| formula | symmetry | functional | result |
|---|---|---|---|
| hexagonal CaPtIn | P-62m | DFT-r2SCAN | electronic density of states N(EF) with SO coupling 0.50 per eV per atom |
| trigonal LiGaPaCl6 | P-31c | r2SCAN+rVV10 | net spin moment 0.11 μB per atom |
| rhombohedral Hf2Au2Zn15 | R-3m | DFT-r2SCAN | average partial charge on hafnium by Bader partitioning 1.54 e; average partial charge on gold by Bader partitioning -0.92 e; average partial charge on zinc by Bader partitioning -0.08 e |
| K2SrCd2Se4 | C2/m | DFT-HSE06 | calculated Eg (direct) 2.13 eV; calculated Eg (with SOC) 2.08 eV |
| tetragonal Rh3AgZn4 | P4/mmm | DFT-r2SCAN | interband part of Im ε(ω) at a photon energy of 3 eV 8.9; interband part of Im ε(ω) at a photon energy of 5 eV 8.7 |
| C7H19Cl2IrOP2 | Pc | r2SCAN+rVV10 | mean Ir Bader volume 17.0 Å3; mean H Bader volume 7.0 Å3; mean C Bader volume 12.2 Å3; mean P Bader volume 9.3 Å3; mean O Bader volume 20.5 Å3; mean Cl Bader volume 31.5 Å3 |
| monoclinic NdAgP4O12 | P21/c | DFT-r2SCAN | minimum phosphorus–oxygen bond distance d_min 1.48 Å; minimum neodymium–oxygen bond distance d_min 2.40 Å; minimum silver–oxygen bond distance d_min 2.47 Å |
| tetragonal SnS | P4/m | r2SCAN+rVV10 | mean Sn Bader volume 26.9 Å3; mean S Bader volume 30.3 Å3 |
| monoclinic Pd5Au5Zn2 | C2/m | DFT-r2SCAN | average partial charge on palladium by Bader partitioning -0.05 e; average partial charge on gold by Bader partitioning -0.20 e; average partial charge on zinc by Bader partitioning 0.63 e |
| LaMg7Cu5 | Imm2 | DFT-r2SCAN | electric field gradient Vzz at La 4.46 ×10²¹ V/m²; electric field gradient asymmetry η at the lanthanum nucleus 0.10; absolute value of eQV_zz/h at the lanthanum nucleus 22.2 MHz; frequency of the uppermost La NQR line 4.75 MHz |
| Ag2PuO4 | P2/m | DFT-r2SCAN | average volume per atom 18.4 A^3/atom |
| hexagonal GaS | - | r2SCAN+rVV10 | electron band mass 0.52 mₑ |
| rhombohedral Ba2CoIrGa6 | R-3m | DFT-r2SCAN | perceptual lightness L* 76; CIELAB a* 0.00; b* -1; C* value in CIELAB color space 1 |
| monoclinic Sr3CeTh2As6 | C2/m | r2SCAN+rVV10 | 5d orbital population per Ce atom (occupied states) 2.2; 4f orbital population per Ce atom (occupied states) 1.0; Ce 4f-band center vs. VBM (occupied states) -0.54 eV; 6d orbital population per Th atom (occupied states) 2.5; 5f orbital population per Th atom (occupied states) 0.5; Th 5f-band center vs. VBM (occupied states) -0.82 eV |
| cubic BaPa2N4 | Fd-3m | DFT-HSE06 | calculated bandgap energy 3.42 eV |
| orthorhombic Rb2VF6 | Immm | r2SCAN + SOC | spin magnetisation 0.08 T |